Cs2SnCl4I2 (space group I4/mmm)
functional: GW (G₀W₀@r2SCAN)
onset of strong absorption (10 per μm): 4.681 eV
reflectance at 589 nm: 7.920 %
refractive index at 589 nm: 1.783
extinction coefficient at 589 nm: 0.000
refractive index at 193 nm: 1.958
extinction coefficient at 193 nm: 0.052